amorphous oxide of In and Zn in the atomic ratio 1:1, O atom (bonded to 3 In; 3.80 Å from the defect) at an O vacancy with one H 2.2 Å away (charge -1; as H on metal; the missing O was bonded to 2 In and 1 Zn; the metals nearest to the vacant site are In at 1.6 Å, In at 1.8 Å, Zn at 2.3 Å, In at 3.2 Å and In at 3.3 Å) by r2SCAN (remark: such values missed their lab check; a learned potential made the glass; the structure isn't a minimum in HSE06; it may ionize in a larger cell; metals trap two of the electrons, and in HSE06 such forms are almost never as stable as charge +1) -> ¹⁷O quadrupole coupling constant (C_Q) 5.47 MHz, EFG asymmetry parameter η 0.51
amorphous oxide of Ga and Zn in the atomic ratio 2:1, O atom (bonded to 3 Ga; 2.51 Å from the defect) at an O vacancy with one H 2.8 Å away (charge -1; as H on metal; the missing O was bonded to 2 Ga and 1 Zn; the metals nearest to the vacant site are Ga at 1.5 Å, Ga at 1.5 Å, Zn at 2.6 Å, Ga at 3.5 Å and Zn at 3.5 Å) by HSE06 on r2SCAN geometries (remark: such values missed their lab check; a learned potential made the glass; metals trap two of the electrons) -> ¹⁷O quadrupole coupling constant (C_Q) 5.06 MHz
non-crystalline In–Ga–Zn oxide with [In]:[Ga]:[Zn] = 3:2:1, O atom (bonded to 2 In and 1 Ga; to 2 In, 1 Ga and 1 Zn without the defect; 3.51 Å from the defect) at interstitial H (charge +1; as a hydroxyl; nearest metals Zn at 2.4 Å, Ga at 2.5 Å, Zn at 2.5 Å, In at 2.9 Å and In at 3.1 Å) by LAK on r2SCAN geometries (remark: such values missed their lab check; a learned potential made the glass) -> ¹⁷O quadrupole coupling constant (C_Q) 3.78 MHz
amorphous oxide of In and Ga in the atomic ratio 1:5, O atom (bonded to 2 In and 2 Ga; 3.15 Å from the defect) at interstitial H (charge -1; as a hydroxyl; nearest metals In at 2.5 Å, Ga at 2.6 Å, Ga at 2.6 Å, In at 3.0 Å and Ga at 3.2 Å) by HSE06 on r2SCAN geometries (remark: such values missed their lab check; a learned potential made the glass; metals trap two of the electrons, and in HSE06 such forms are almost never as stable as charge +1) -> ¹⁷O quadrupole coupling constant (C_Q) -4.61 MHz
amorphous In2O3, O atom (bonded to 3 In; 2.00 Å from the defect) at interstitial H (charge -1; as a hydroxyl; nearest metals In at 2.6 Å, In at 2.7 Å, In at 2.9 Å, In at 3.2 Å and In at 3.2 Å) by r2SCAN (remark: such values missed their lab check; a learned potential made the glass; metals trap two of the electrons, and in HSE06 such forms are almost never as stable as charge +1; includes a lasting rearrangement of the glass) -> ¹⁷O quadrupole coupling constant (C_Q) 3.96 MHz, EFG asymmetry parameter η 0.45
amorphous In-Ga oxide (In:Ga = 1:1), O atom (bonded to 2 In and 2 Ga; 3.55 Å from the defect) at interstitial H (charge +1; as a hydroxyl; nearest metals In at 2.7 Å, In at 2.7 Å, In at 2.8 Å, Ga at 3.0 Å and Ga at 3.4 Å) by HSE06 on r2SCAN geometries (remark: such values missed their lab check; a learned potential made the glass) -> ¹⁷O quadrupole coupling constant (C_Q) 3.48 MHz
non-crystalline In–Ga–Zn oxide with [In]:[Ga]:[Zn] = 2:1:3, O atom (bonded to 2 In and 1 Zn at 1.98 to 2.09 Å), pristine, quenched model 5 by HSE06 on r2SCAN geometries (remark: such values missed their lab check; a learned potential made the glass) -> ¹⁷O quadrupole coupling constant (C_Q) 5.26 MHz
amorphous Ga-Zn oxide (Ga:Zn = 1:5), O atom (bonded to 4 Zn; 3.39 Å from the defect) at interstitial H (charge -1; as a hydroxyl; nearest metals Zn at 2.3 Å, Zn at 2.4 Å, Zn at 2.6 Å, Ga at 2.6 Å and Zn at 2.6 Å) by r2SCAN (remark: such values missed their lab check; a learned potential made the glass; metals trap two of the electrons, and in HSE06 such forms are almost never as stable as charge +1; includes a lasting rearrangement of the glass) -> ¹⁷O quadrupole coupling constant (C_Q) 2.00 MHz, EFG asymmetry parameter η 0.77
amorphous oxide of In and Ga in the atomic ratio 1:2, O atom (bonded to 3 Ga at 1.87 to 1.92 Å), pristine, quenched model 4 by HSE06 on r2SCAN geometries (remark: such values missed their lab check; a learned potential made the glass) -> ¹⁷O quadrupole coupling constant (C_Q) 5.63 MHz
non-crystalline In–Ga–Zn oxide with [In]:[Ga]:[Zn] = 10:1:1, O atom (bonded to 3 In and 1 Zn; 2.80 Å from the defect) at interstitial H (charge -1; as H on metal; nearest metals Ga at 1.6 Å, In at 2.9 Å, In at 3.1 Å, Zn at 3.2 Å and In at 3.3 Å) by LAK on r2SCAN geometries (remark: such values missed their lab check; a learned potential made the glass; the structure isn't a minimum in HSE06; usually not the lowest form at this charge) -> ¹⁷O quadrupole coupling constant (C_Q) 2.66 MHz
a-InGaZnO4 (low density, 4.75 g/cc), O atom (bonded to 2 In and 1 Ga; 3.92 Å from the defect) at an O vacancy (charge +2; the missing O was bonded to 3 In and 1 Ga; nearest metals In at 2.0 Å, In at 2.2 Å, Ga at 2.4 Å, In at 2.8 Å and Zn at 3.6 Å) by LAK on r2SCAN geometries (remark: such values missed their lab check; a learned potential made the glass; includes a lasting rearrangement of the glass) -> ¹⁷O quadrupole coupling constant (C_Q) 4.75 MHz
amorphous oxide of In and Zn in the atomic ratio 1:2, O atom (bonded to 1 In and 3 Zn; 2.98 Å from the defect) at an O vacancy holding two H (charge 0; as two H on metals; the missing O was bonded to 2 In and 2 Zn; nearest metals Zn at 1.9 Å, In at 2.4 Å, Zn at 2.6 Å, In at 2.8 Å and Zn at 3.0 Å) by r2SCAN (remark: such values missed their lab check; a learned potential made the glass) -> ¹⁷O quadrupole coupling constant (C_Q) -3.46 MHz, EFG asymmetry parameter η 0.39
non-crystalline In–Ga–Zn oxide with [In]:[Ga]:[Zn] = 2:1:2, O atom (bonded to 1 In, 1 Ga and 2 Zn; to 1 In and 2 Zn without the defect; 3.44 Å from the defect) at interstitial H (charge +1; as a hydroxyl; nearest metals Zn at 2.3 Å, Ga at 2.5 Å, Zn at 2.5 Å, In at 2.7 Å and Ga at 2.9 Å) by LAK on r2SCAN geometries (remark: such values missed their lab check; a learned potential made the glass) -> ¹⁷O quadrupole coupling constant (C_Q) 2.34 MHz
non-crystalline In–Ga–Zn oxide with [In]:[Ga]:[Zn] = 1:1:2, O atom (bonded to 1 In, 1 Ga and 1 Zn; 3.98 Å from the defect) at an O vacancy holding one H (charge -1; as H on metal; the missing O was bonded to 1 In, 1 Ga and 2 Zn; nearest metals In at 1.7 Å, Zn at 2.1 Å, Zn at 2.2 Å, Ga at 2.6 Å and Ga at 3.5 Å) by r2SCAN (remark: such values missed their lab check; a learned potential made the glass; metals trap two of the electrons, and in HSE06 such forms are almost never as stable as charge +1) -> ¹⁷O quadrupole coupling constant (C_Q) 5.75 MHz, EFG asymmetry parameter η 0.28
amorphous In-Ga-Zn oxide (In:Ga:Zn = 2:1:1), O atom (bonded to 1 In and 2 Ga; 2.66 Å from the defect) at an O vacancy holding two H (charge 0; as two H on metals; the missing O was bonded to 3 In; nearest metals In at 1.9 Å, In at 2.1 Å, In at 2.3 Å, In at 3.1 Å and Ga at 3.4 Å) by HSE06 on r2SCAN geometries (remark: such values missed their lab check; a learned potential made the glass) -> ¹⁷O quadrupole coupling constant (C_Q) 4.25 MHz
amorphous In-Zn oxide (In:Zn = 1:5), O atom (bonded to 1 In and 2 Zn; 3.75 Å from the defect) at an O vacancy (charge +2; the missing O was bonded to 4 Zn; nearest metals Zn at 2.0 Å, Zn at 2.1 Å, Zn at 2.3 Å, Zn at 2.5 Å and Zn at 3.3 Å) by LAK on r2SCAN geometries (remark: such values missed their lab check; a learned potential made the glass; includes a lasting rearrangement of the glass) -> ¹⁷O quadrupole coupling constant (C_Q) 3.94 MHz
non-crystalline In–Ga–Zn oxide with [In]:[Ga]:[Zn] = 1:1:4, O atom (bonded to 2 In and 2 Zn; 2.89 Å from the defect) at an O vacancy with one H 3.0 Å away (charge -1; as H on metal; the missing O was bonded to 1 In and 2 Zn; the metals nearest to the vacant site are In at 1.5 Å, Zn at 1.7 Å, Zn at 2.6 Å, Ga at 3.1 Å and Zn at 3.1 Å) by HSE06 on r2SCAN geometries (remark: such values missed their lab check; a learned potential made the glass; metals trap two of the electrons, and in HSE06 such forms are almost never as stable as charge +1) -> ¹⁷O quadrupole coupling constant (C_Q) -3.18 MHz
non-crystalline In–Ga–Zn oxide with [In]:[Ga]:[Zn] = 1:4:1, O atom (bonded to 3 Ga and 1 Zn; 3.50 Å from the defect) at interstitial H (charge +1; as a hydroxyl; nearest metals Zn at 2.5 Å, Ga at 2.5 Å, Ga at 2.6 Å, Zn at 2.6 Å and Ga at 2.7 Å) by HSE06 on r2SCAN geometries (remark: such values missed their lab check; a learned potential made the glass) -> ¹⁷O quadrupole coupling constant (C_Q) -3.42 MHz
amorphous oxide of In and Zn in the atomic ratio 2:1, O atom (bonded to 4 In; 3.65 Å from the defect) at interstitial H (charge +1; as a hydroxyl; nearest metals Zn at 2.4 Å, In at 2.6 Å, Zn at 2.8 Å, In at 2.9 Å and In at 2.9 Å) by HSE06 on r2SCAN geometries (remark: such values missed their lab check; a learned potential made the glass) -> ¹⁷O quadrupole coupling constant (C_Q) -3.11 MHz
amorphous In-Ga-Zn oxide (In:Ga:Zn = 1:3:2), O atom (bonded to 3 Ga; 3.04 Å from the defect) at an O vacancy (charge 0; the missing O was bonded to 2 Ga and 1 Zn; nearest metals Ga at 1.5 Å, Ga at 1.5 Å, Zn at 2.0 Å, Ga at 2.9 Å and Zn at 3.5 Å) by HSE06 on r2SCAN geometries (remark: such values missed their lab check; a learned potential made the glass) -> ¹⁷O quadrupole coupling constant (C_Q) 6.13 MHz
non-crystalline In–Ga–Zn oxide with [In]:[Ga]:[Zn] = 2:3:1, O atom (bonded to 1 In and 2 Ga; 3.27 Å from the defect) at an O vacancy with one H 2.6 Å away (charge -1; as H on metal; the missing O was bonded to 3 In; the metals nearest to the vacant site are In at 1.5 Å, In at 2.0 Å, In at 2.3 Å, Ga at 3.1 Å and Zn at 3.2 Å) by LAK on r2SCAN geometries (remark: such values missed their lab check; a learned potential made the glass; metals trap two of the electrons, and in HSE06 such forms are almost never as stable as charge +1) -> ¹⁷O quadrupole coupling constant (C_Q) 4.18 MHz
amorphous oxide of Ga and Zn in the atomic ratio 1:2, O atom (bonded to 4 Zn at 1.93 to 1.99 Å), pristine, quenched model 3 by r2SCAN (remark: such values missed their lab check; a learned potential made the glass) -> ¹⁷O quadrupole coupling constant (C_Q) -2.22 MHz, EFG asymmetry parameter η 0.83
amorphous oxide of Ga and Zn in the atomic ratio 5:1, O atom (bonded to 2 Ga and 1 Zn; 2.77 Å from the defect) at interstitial H (charge +1; as a hydroxyl; nearest metals Ga at 2.5 Å, Ga at 2.6 Å, Ga at 2.6 Å, Ga at 2.7 Å and Ga at 3.3 Å) by r2SCAN (remark: such values missed their lab check; a learned potential made the glass; includes a lasting rearrangement of the glass) -> ¹⁷O quadrupole coupling constant (C_Q) -3.52 MHz, EFG asymmetry parameter η 0.62
amorphous form of Ga2O3, O atom (bonded to 3 Ga; 3.12 Å from the defect) at interstitial H (charge +1; as a hydroxyl; nearest metals Ga at 2.3 Å, Ga at 2.3 Å, Ga at 2.5 Å, Ga at 2.5 Å and Ga at 3.1 Å) by r2SCAN (remark: such values missed their lab check; a learned potential made the glass) -> ¹⁷O quadrupole coupling constant (C_Q) 4.25 MHz, EFG asymmetry parameter η 0.72